At the r2SCAN-D4/SMD//B3LYP-D4 with 12 explicit outer waters level, the ligand exchange reaction [Pb(H2O)6]²⁺ + NH3 → [Pb(NH3)(H2O)5]²⁺ + H2O in water (remark: the same calculation in ωB97M-V/SMD missed its lab check; the method's mean absolute error on like measurements is 1.9 log units) shows a log10 of the binding constant at 25 °C of 3.5. According to ωB97M-V/C-PCM//B3LYP-D4 with no outer waters, the complexation equilibrium [CeF2(H2O)6]²⁺ + F⁻ ⇌ [CeF3(H2O)5]⁺ + H2O in water (remark: the same calculation in ωB97M-V/SMD missed its lab check) has a log10 of the binding constant at 25 °C of 27.2.